compound  symmetry  case  theory  result
intermetallic Zr2Pd2LiAg  Amm2  -  SG4  electronic DOS in a window of about ±0.4 eV centered on the Fermi energy 0.564 states/eV per atom
Ag3Cd2BiO6 (silver cadmium bismuth oxide)  C2/m  (010) in-plane biaxial strain of -3%, no out-of-plane cell relaxation  AM05  electronic DOS in a window of about ±0.4 eV centered on the Fermi energy 0.204 states/eV per atom
MnOsSi4  P4/mmm  -  PBEsol  electronic DOS in a window of about ±0.4 eV centered on the Fermi energy 0.401 states/eV per atom; highest phonon frequency at q = 0 for the cell used in the calculation 554.7 cm-1
Ca3La3Rh3PdPt2  C2  -  HSE06  electronic DOS in a window of about ±0.4 eV centered on the Fermi energy 0.261 states/eV per atom; excess enthalpy over a mechanical mixture of Amm2 CaLaRhPt and Amm2 CaLaRhPd -1.992 meV/atom